Simulation summary

## PH3 adsorbed on GaN(10-10), with one NH2 on each top Ga and one H on each top N, coverage 1.01 per nm², intact
r2SCAN+rVV10 results
shortest nonbonded P···N distance between adsorbate P and surface N: 3.26 Å
largest Δr(P–H) upon adsorption: 0.006 Å